Calculated properties

Formula & Theory & Remark & Hole barrier [eV] \\
\hline
amorphous B0.6Zn0.4O1.3 on 4H-SiC & r2SCAN with hybrid band edges & a learned potential made the glass & 2.868 \\